{"formula": "a-In–Ga–Zn–O with cation ratio In:Ga:Zn = 2:1:2", "case": "nearest metal to an H on metal at an O vacancy holding two H (charge 0)", "xc": "HSE06 ΔSCF on r2SCAN geometries", "remark": "not checked against measurements; a learned potential made the glass; some sites include a lasting rearrangement of the glass", "average In 3d chemical shift at 4 indium sites from the mean indium binding energy in the defect-free film [eV]": -0.18, "ΔEB(In 3d) relative to the In average in the defect-free film (minimum of 4 In sites) [eV]": -0.41, "In 3d core-level binding energy shift relative to the In average in the defect-free film (maximum over 4 sites where the atom is In) [eV]": -0.06, "1σ width of the In 3d core-level shift (CLS) distribution for the 4 sites where that species is In [eV]": 0.15}
{"formula": "amorphous InGaZnO4 of low density (4.75 g/cm³)", "case": "In atom (with a share of the trapped electrons; neighbours O at 2.17 and 2.22 Å; nearest metal Zn at 3.21 Å; 3.54 Å from the defect) at interstitial H (charge -1; as a hydroxyl; nearest metals Ga at 2.4 Å, Ga at 2.5 Å, Zn at 2.5 Å, Zn at 3.2 Å and In at 3.4 Å)", "xc": "HSE06 ΔSCF on r2SCAN geometries", "remark": "not checked against measurements; a learned potential made the glass; metals trap two of the electrons, and in HSE06 such forms are almost never as stable as charge +1; includes a lasting rearrangement of the glass; without the cell's charged background, about 0.2 eV higher per unit of positive charge", "In 3d core-level shift (CLS) from the mean In binding energy in the pristine film [eV]": -0.63}
{"formula": "amorphous In-Ga-Zn oxide (In:Ga:Zn = 3:1:2)", "case": "In atom (with a share of the trapped electrons; neighbours O at 2.17, 2.19 and 2.24 Å; nearest metal Zn at 3.09 Å; 2.58 Å from the defect) at interstitial H (charge -1; as a hydroxyl; nearest metals Ga at 2.4 Å, In at 2.6 Å, In at 2.7 Å, Zn at 3.3 Å and In at 3.6 Å)", "xc": "LAK ΔSCF on r2SCAN geometries", "remark": "not checked against measurements; a learned potential made the glass; it may ionize in a larger cell; metals trap two of the electrons, and in HSE06 such forms are almost never as stable as charge +1; without the cell's charged background, about 0.2 eV higher per unit of positive charge", "In 3d core-level shift (CLS) from the mean In binding energy in the pristine film [eV]": -1.18}
{"formula": "a-In–Ga–Zn–O with cation ratio In:Ga:Zn = 10:1:1", "case": "In atom (neighbours O at 2.07, 2.09, 2.21 and 2.37 Å; H at 1.78 Å; nearest metal Zn at 3.15 Å; 1.78 Å from the defect) at an O vacancy holding two H (charge 0; as two H on metals; the missing O was bonded to 3 In and 1 Zn; nearest metals In at 2.1 Å, In at 2.2 Å, Zn at 2.3 Å, In at 3.1 Å and In at 3.2 Å)", "xc": "HSE06 ΔSCF on r2SCAN geometries", "remark": "not checked against measurements; a learned potential made the glass", "In 3d core-level shift (CLS) from the mean In binding energy in the pristine film [eV]": -0.17}
{"formula": "a-In-Zn-O (cation ratio In:Zn = 2:1)", "case": "In atom (with a share of the trapped electrons; neighbours O at 2.21, 2.21, 2.26, 2.30 and 2.37 Å; nearest metal In at 3.22 Å; 1.79 Å from the defect) at an O vacancy (charge 0; the missing O was bonded to 3 In; nearest metals In at 1.7 Å, In at 1.8 Å, In at 2.8 Å, In at 3.3 Å and In at 3.7 Å)", "xc": "LAK ΔSCF on r2SCAN geometries", "remark": "not checked against measurements; a learned potential made the glass", "In 3d core-level shift (CLS) from the mean In binding energy in the pristine film [eV]": 0.02}
{"formula": "a-In–Ga–Zn–O with cation ratio In:Ga:Zn = 1:1:4", "case": "In atom (with a share of the trapped electrons; neighbours O at 2.08, 2.15, 2.24, 2.41 and 2.48 Å; nearest metal Ga at 2.58 Å; 1.77 Å from the defect) at an O vacancy holding one H (charge -1; as H on metal; the missing O was bonded to 1 In and 3 Zn; nearest metals Ga at 1.5 Å, In at 1.8 Å, Zn at 2.5 Å, Zn at 2.6 Å and Zn at 3.3 Å)", "xc": "r2SCAN ΔSCF", "remark": "not checked against measurements; a learned potential made the glass; metals trap two of the electrons, and in HSE06 such forms are almost never as stable as charge +1; without the cell's charged background, about 0.2 eV higher per unit of positive charge", "In 3d core-level shift (CLS) from the mean In binding energy in the pristine film [eV]": -0.53}
{"formula": "amorphous InGaZnO4 capped with amorphous SiO2", "case": "In atom (bonded to 5 O at 1.98 to 2.24 Å; 0.2 Å into the amorphous SiO2 from the interface) in a stack", "xc": "PBEsol ΔSCF on HSE06 geometries", "remark": "atoms' shifts narrowly missed their lab check; one small model of the interface; includes this model's interface dipole", "In 3d binding energy shift relative to the average inside the amorphous InGaZnO4 [eV]": 0.30, "initial-state (IS) term of the In 3d core-level shift (CLS) with the mean line inside the amorphous InGaZnO4 taken as zero [eV]": 0.00, "final-state part of the In 3d CLS (vs. a-InGaZnO4 interior mean) [eV]": 0.30}
{"formula": "amorphous In2O3", "case": "In atom (neighbours O at 2.11, 2.13, 2.13, 2.20 and 2.27 Å; nearest metal In at 3.19 Å; 2.39 Å from the defect) at an O vacancy (charge +2; the missing O was bonded to 4 In; nearest metals In at 2.2 Å, In at 2.4 Å, In at 2.4 Å, In at 2.7 Å and In at 4.0 Å)", "xc": "LAK ΔSCF on r2SCAN geometries", "remark": "not checked against measurements; a learned potential made the glass; without the cell's charged background, about 0.2 eV higher per unit of positive charge", "In 3d core-level shift (CLS) from the mean In binding energy in the pristine film [eV]": 0.23}
{"formula": "a-In–Ga–Zn–O with cation ratio In:Ga:Zn = 4:2:3", "case": "In atom (neighbours O at 2.03, 2.16, 2.28, 2.34 and 2.38 Å; H at 1.87 Å; nearest metal In at 3.17 Å; 1.87 Å from the defect) at interstitial H (charge -1; as H on metal; nearest metals In at 1.9 Å, In at 1.9 Å, Ga at 2.8 Å, Ga at 2.9 Å and In at 3.2 Å)", "xc": "HSE06 ΔSCF on r2SCAN geometries", "remark": "not checked against measurements; a learned potential made the glass; usually not the lowest form at this charge; without the cell's charged background, about 0.2 eV higher per unit of positive charge", "In 3d core-level shift (CLS) from the mean In binding energy in the pristine film [eV]": 0.06}
{"formula": "a-In–Ga–Zn–O with cation ratio In:Ga:Zn = 3:2:1", "case": "In atom (neighbours O at 2.14, 2.14, 2.19, 2.20 and 2.31 Å; H at 1.86 Å; nearest metal Ga at 3.01 Å; 1.86 Å from the defect) at an O vacancy holding one H (charge +1; as H on metal; the missing O was bonded to 3 In and 1 Ga; nearest metals Ga at 2.1 Å, In at 2.2 Å, In at 2.3 Å, In at 2.6 Å and Zn at 3.6 Å)", "xc": "HSE06 ΔSCF on r2SCAN geometries", "remark": "not checked against measurements; a learned potential made the glass; without the cell's charged background, about 0.2 eV higher per unit of positive charge", "In 3d core-level shift (CLS) from the mean In binding energy in the pristine film [eV]": -0.03}
{"formula": "a-In-Zn-O (cation ratio In:Zn = 1:3)", "case": "In atom (with a share of the trapped electrons; neighbours O at 2.12, 2.15 and 2.16 Å; nearest metal Zn at 3.12 Å; 3.01 Å from the defect) at interstitial H (charge -1; as a hydroxyl; nearest metals Zn at 2.6 Å, In at 2.7 Å, In at 2.8 Å, Zn at 2.9 Å and Zn at 2.9 Å)", "xc": "HSE06 ΔSCF on r2SCAN geometries", "remark": "not checked against measurements; a learned potential made the glass; it may ionize in a larger cell; metals trap two of the electrons, and in HSE06 such forms are almost never as stable as charge +1; without the cell's charged background, about 0.2 eV higher per unit of positive charge", "In 3d core-level shift (CLS) from the mean In binding energy in the pristine film [eV]": -0.93}
{"formula": "a-In-Ga-O (cation ratio In:Ga = 1:1)", "case": "In atom (with a share of the trapped electrons; neighbours O at 2.18, 2.22, 2.34, 2.35 and 2.51 Å; nearest metal Ga at 3.11 Å; 2.2 Å from the defect) at an O vacancy holding one H (charge -1; as H on metal; the missing O was bonded to 1 In and 2 Ga; nearest metals Ga at 1.9 Å, Ga at 2.0 Å, In at 2.2 Å, In at 3.1 Å and Ga at 3.2 Å)", "xc": "r2SCAN ΔSCF", "remark": "not checked against measurements; a learned potential made the glass; it may ionize in a larger cell; metals trap two of the electrons, and in HSE06 such forms are almost never as stable as charge +1; without the cell's charged background, about 0.2 eV higher per unit of positive charge", "In 3d core-level shift (CLS) from the mean In binding energy in the pristine film [eV]": -0.83}
{"formula": "amorphous In-Ga oxide (In:Ga = 3:1)", "case": "In atom (neighbours O at 2.11, 2.13, 2.14, 2.18, 2.22 and 2.28 Å; nearest metal In at 3.16 Å; 2.71 Å from the defect) at interstitial H (charge +1; as a hydroxyl; nearest metals In at 2.4 Å, Ga at 2.7 Å, In at 2.7 Å, In at 2.8 Å and In at 2.9 Å)", "xc": "LAK ΔSCF on r2SCAN geometries", "remark": "not checked against measurements; a learned potential made the glass; without the cell's charged background, about 0.2 eV higher per unit of positive charge", "In 3d core-level shift (CLS) from the mean In binding energy in the pristine film [eV]": -0.09}
{"formula": "a-In–Ga–Zn–O with cation ratio In:Ga:Zn = 5:1:6", "case": "In atom (neighbours O at 2.08, 2.13, 2.18, 2.26, 2.28 and 2.44 Å; nearest metal In at 3.17 Å; 1.74 Å from the defect) at an O vacancy (charge +2; the missing O was bonded to 4 In; nearest metals In at 1.7 Å, In at 2.1 Å, In at 2.3 Å, In at 2.5 Å and Zn at 3.2 Å)", "xc": "r2SCAN ΔSCF", "remark": "not checked against measurements; a learned potential made the glass; includes a lasting rearrangement of the glass; without the cell's charged background, about 0.2 eV higher per unit of positive charge", "In 3d core-level shift (CLS) from the mean In binding energy in the pristine film [eV]": 0.17}
{"formula": "amorphous In-Ga-Zn oxide (In:Ga:Zn = 1:3:6)", "case": "In atom (neighbours O at 2.06, 2.07, 2.13, 2.28 and 2.62 Å; nearest metal Zn at 3.10 Å; 2.89 Å from the defect) at interstitial H (charge +1; as a hydroxyl; nearest metals Zn at 2.4 Å, Zn at 2.5 Å, Zn at 2.7 Å, Ga at 2.9 Å and In at 2.9 Å)", "xc": "r2SCAN ΔSCF", "remark": "not checked against measurements; a learned potential made the glass; without the cell's charged background, about 0.2 eV higher per unit of positive charge", "In 3d core-level shift (CLS) from the mean In binding energy in the pristine film [eV]": 0.67}
{"formula": "amorphous In-Ga-Zn oxide (In:Ga:Zn = 2:1:1)", "case": "In atom (with a share of the trapped electrons; neighbours O at 2.10, 2.15, 2.15 and 2.18 Å; nearest metal In at 2.91 Å; 1.9 Å from the defect) at an O vacancy (charge 0; the missing O was bonded to 4 In; nearest metals In at 1.9 Å, In at 2.2 Å, In at 2.6 Å, In at 2.7 Å and Zn at 3.2 Å)", "xc": "LAK ΔSCF on r2SCAN geometries", "remark": "not checked against measurements; a learned potential made the glass", "In 3d core-level shift (CLS) from the mean In binding energy in the pristine film [eV]": -0.47}
{"formula": "amorphous In-Ga-Zn oxide (In:Ga:Zn = 3:1:1)", "case": "In atom (neighbours O at 2.09, 2.10, 2.17, 2.20, 2.23 and 2.31 Å; nearest metal In at 3.14 Å), defect-free, quenched sample 3", "xc": "HSE06 ΔSCF on r2SCAN geometries", "remark": "not checked against measurements; a learned potential made the glass", "In 3d core-level shift (CLS) from the mean In binding energy in the pristine film [eV]": -0.30}
{"formula": "indium monophosphide (InP)", "case": "sulfur-on-phosphorus substitution (S_P), charge +1, atom: In with 3 P at 2.54 Å and 1 S at 2.65 Å, 2.6 Å from the defect", "xc": "PBEsol ΔSCF on r2SCAN geometries", "remark": "such values missed their lab check, which had only other elements; one k-point can split like atoms by about 0.3 eV", "In 3d core-level binding energy shift from the defect-free crystal [eV]": 0.52}
{"formula": "amorphous In-Ga-Zn oxide (In:Ga:Zn = 1:1:2)", "case": "In atom (with a share of the trapped electrons; neighbours O at 2.10, 2.14, 2.20 and 2.43 Å; nearest metal Zn at 2.76 Å; 3.35 Å from the defect) at an O vacancy holding one H (charge -1; as H on metal; the missing O was bonded to 1 In, 1 Ga and 2 Zn; nearest metals Zn at 1.9 Å, Zn at 1.9 Å, In at 2.5 Å, Ga at 2.9 Å and In at 3.4 Å)", "xc": "HSE06 ΔSCF on r2SCAN geometries", "remark": "not checked against measurements; a learned potential made the glass; it may ionize in a larger cell; metals trap two of the electrons, and in HSE06 such forms are almost never as stable as charge +1; includes a lasting rearrangement of the glass; without the cell's charged background, about 0.2 eV higher per unit of positive charge", "In 3d core-level shift (CLS) from the mean In binding energy in the pristine film [eV]": -0.62}
{"formula": "a-In-Ga-O (cation ratio In:Ga = 2:1)", "case": "In atom (with a share of the trapped electrons; neighbours O at 2.19, 2.25, 2.27, 2.31 and 2.34 Å; nearest metal In at 2.97 Å; 4.12 Å from the defect) at interstitial H (charge -1; as a hydroxyl; nearest metals In at 2.4 Å, In at 2.6 Å, In at 2.7 Å, In at 2.8 Å and Ga at 3.1 Å)", "xc": "LAK ΔSCF on r2SCAN geometries", "remark": "not checked against measurements; a learned potential made the glass; metals trap two of the electrons, and in HSE06 such forms are almost never as stable as charge +1; without the cell's charged background, about 0.2 eV higher per unit of positive charge", "In 3d core-level shift (CLS) from the mean In binding energy in the pristine film [eV]": -0.19}
{"formula": "a-In-Zn-O (cation ratio In:Zn = 1:1)", "case": "In atom (neighbours O at 2.04, 2.06 and 2.10 Å; H at 1.75 Å; nearest metal Zn at 2.97 Å; 1.75 Å from the defect) at interstitial H (charge -1; as H on metal; nearest metals In at 1.7 Å, In at 1.9 Å, In at 2.7 Å, In at 2.8 Å and In at 3.4 Å)", "xc": "HSE06 ΔSCF on r2SCAN geometries", "remark": "not checked against measurements; a learned potential made the glass; usually not the lowest form at this charge; without the cell's charged background, about 0.2 eV higher per unit of positive charge", "In 3d core-level shift (CLS) from the mean In binding energy in the pristine film [eV]": 0.44}
{"formula": "amorphous InGa3Zn2O8 capped with amorphous HfO2", "case": "In atom (bonded to 6 O at 2.13 to 2.19 Å; 5.0 Å into the amorphous InGa3Zn2O8 from the interface) in a stack", "xc": "PBEsol ΔSCF on HSE06 geometries", "remark": "atoms' shifts narrowly missed their lab check; one small model of the interface", "In 3d binding energy shift relative to the average inside the amorphous InGa3Zn2O8 [eV]": -0.02, "initial-state (IS) term of the In 3d core-level shift (CLS) with the mean line inside the amorphous InGa3Zn2O8 taken as zero [eV]": -0.03, "final-state part of the In 3d CLS (vs. a-InGa3Zn2O8 interior mean) [eV]": 0.01}